Calculated properties

crystal & symmetry & system & functional & remark & surface energy [J/m²] \\
\hline
hexagonal magnesium titanium oxide Mg$_2$Ti$_3$O$_8$ & P6$_3$mc, hexagonal & (0001) surface & DFT-r2SCAN & may be polar & 1.15 \\
hexagonal Sr$_3$Ir(CN)$_3$ & P6$_3$/m, hexagonal & (21$\bar{3}$0) surface & DFT-r2SCAN & - & 0.63 \\
cubic Th-Cd compound Th$_6$Cd$_{23}$ & Fm$\bar{3}$m, cubic & (1 1 0) surface & DFT-r2SCAN & - & 0.92 \\
monoclinic gadolinium zirconium oxide Gd$_2$ZrO$_5$ & C2/c, monoclinic & (3 1 0) surface & DFT-r2SCAN & - & 0.98 \\
triclinic silver cadmium indium sulfide AgCd$_3$InS$_5$ & P1, triclinic & (0 1 0) surface & DFT-r2SCAN & - & 0.39 \\
monoclinic cesium sodium iridium oxide Cs$_2$Na$_2$IrO$_4$ & C2/m, monoclinic & (0 1 0) surface & DFT-r2SCAN & - & 0.46 \\
tetragonal ZnIn$_2$GeAs$_4$ & I$\bar{4}$2m, tetragonal & (1 0 3) surface & r²SCAN+rVV10 & - & 0.83 \\
hexagonal scandium niobium nitride ScNbN$_2$ & P6$_3$/mmc, hexagonal & (10$\bar{1}$0) surface & DFT-r2SCAN & - & 2.41 \\
orthorhombic barium lutetium oxide Ba$_2$Lu$_2$O$_5$ & Ima2, orthorhombic & (2 1 1) surface & DFT-r2SCAN & - & 0.98 \\
tetragonal thorium iridium germanide ThIr$_2$Ge$_2$ & P4/nmm, tetragonal & (1 0 0) surface & DFT-r2SCAN & - & 1.45 \\
monoclinic Pd-Ag-Bi compound Pd$_3$AgBi & P2$_1$/m, monoclinic & (1 1 $\bar{3}$) surface & r²SCAN+rVV10 & - & 1.35 \\
hexagonal scandium gallium nitride Sc$_3$GaN$_2$ & P6$_3$/mmc, hexagonal & (20$\bar{2}$1) surface & DFT-r2SCAN & - & 1.49 \\
hexagonal strontium aluminum nitride Sr$_3$AlN$_3$ & P6$_3$/m, hexagonal & (10$\bar{1}$2) surface & DFT-r2SCAN & - & 0.77 \\
orthorhombic Ga$_5$As$_3$S$_3$ & Pmm2, orthorhombic & (1 3 2) surface & r²SCAN+rVV10 & - & 0.76 \\
triclinic Ta-Ni compound Ta$_3$Ni$_7$ & P$\bar{1}$, triclinic & (0 1 $\bar{1}$) surface, spin polarization neglected & r²SCAN+rVV10 & - & 2.91 \\
kotulskite (PdTe) & - & (10$\bar{1}$1) surface & DFT-r2SCAN & - & 0.41 \\
tetragonal dysprosium protactinium oxide DyPaO$_4$ & P4/mmm, tetragonal & (1 0 0) surface & DFT-r2SCAN & - & 1.17 \\
Mn3Al2B2 & Cmmm & (151) surface & DFT-r2SCAN & - & 2.06 \\
KSnAs & P63mc & (10-10) surface & DFT-r2SCAN & - & 0.46 \\
monoclinic C$_6$O$_2$N$_4$F$_6$ & P2$_1$/c, monoclinic & (0 0 1) surface & r²SCAN+rVV10 & - & 0.16 \\
tetragonal BeHgSi$_2$Sb$_4$ & I$\bar{4}$, tetragonal & (1 0 0) surface & DFT-r2SCAN & - & 0.46 \\
Ti4Fe & I4/m & (110) surface & DFT-r2SCAN & - & 1.85 \\
CsCuO & I4/mmm & (101) surface & DFT-r2SCAN & - & 0.29 \\
tetragonal Zr-Mo compound ZrMo$_7$ & P4/mmm, tetragonal & (0 0 1) surface & DFT-r2SCAN & - & 3.04 \\